Calculated properties

With MS-PBEl, we obtain for a neutral S-site vacancy in trigonal Hf3SSe3Te2 (space group P3m1, trigonal) (36-atom host supercell, chemical potentials taken from the elemental phases) (remark: doubtful: it includes the strain energy of another functional's geometry) a defect formation energy of 4.26 eV. Calculations on a neutral Cd-site vacancy in a sheet of CdAt2 (supercell of 36 atoms, under astatine-rich conditions) with PBEsol (remark: doubtful) yield a defect formation energy of 1.13 eV. Calculations on Ni substituting for Ag in monoclinic Ag2CO3 (1-in-12 replacement) with DD-RSH-CAM (remark: doubtful) yield a computed largest eigenvalue gap in the neighborhood of the Fermi level of 1.606 eV. When undoped Ag2CO3 (monoclinic, P21/m) is measured, the band gap is 2.5 eV. Calculations on the (100) surface of ScHf2Zn9 (space group C2/m) (4.2 Å film) with r2SCAN+SOC yield an electron work function of 4.18 eV. Calculations on a neutral Y vacancy in Y2CoNiB2N2 (space group P-4m2) (32-atom cell, from the pure elements) with r2SCAN+rVV10 yield a defect formation energy of 4.92 eV. With HSE06, we obtain for rhombohedral Pd2Se3(0001) surface (space group R-3c, rhombohedral) (5.5 Å slab) (remark: doubtful: it includes the strain energy of another functional's geometry) a surface energy σ of 0.58 J m-2. Calculations on triclinic ordered PtTeSe2.5S1.5 (space group P1, triclinic) with rVV10 yield a mass density of 6.523 g/cm^3, an average nearest-neighbor distance of 2.567 Å, a cell parameter a of 6.741 Å, a cell length b of 6.918 Å, a lattice constant c of 7.631 Å and a mean separation ⟨d⟩ between selenium and its 2 closest neighbors of 2.682 Å. Calculations on monoclinic Fe5Ni7 (space group C2/m, monoclinic) with PBEsol+SOC yield a magnetic moment per atom of 1.43 μB/atom.